First-principles data

r2SCAN meta-GGA run on Pd_i in amorphous Ru50Ta50, initial guess: largest voids, structure relaxed, mean across sites (remark: this method missed its lab check; a learned potential made the glass; other atoms move most in some hops; single hops understate the barrier to diffusion) finished: min Em (single hop) = 0.99 eV